r²SCAN+rVV10 run on tetragonal lanthanum tin antimonide La₅SnSb₄ (I4/m) finished: elastic constant (C11) = 114 GPa, elastic constant (C12) = 31.8 GPa, elastic constant (C13) = 18.4 GPa, elastic constant (C33) = 133 GPa, elastic constant (C44) = 15.0 GPa, elastic constant (C66) = 30.1 GPa
r2SCAN run on tetragonal barium platinum sulfide BaPt₂S₃ (P4₁2₁2) finished: elastic constant (C11) = 78.7 GPa, elastic constant (C12) = 68.5 GPa, elastic constant (C13) = 55.1 GPa, elastic constant (C33) = 131 GPa, elastic constant (C44) = 17.2 GPa, elastic constant (C66) = 7.2 GPa